| compound | case | method | remark | net spin on the atom (in its Voronoi cell) [electrons] |
|---|---|---|---|---|
| β-silicon nitride | (O_{N}–Ge_{Si}) defect complex, charge 0, spin 1/2, on the N site with 3 Si at a mean 1.73 Å, about Cs symmetry, nucleus: Si with 4 N at 1.71 to 1.74 Å, 2.9 Å from the atom with the most spin, mean of 2 alike | PBEsol on HSE06 geometries | this charge is never the stable one | 0.002 |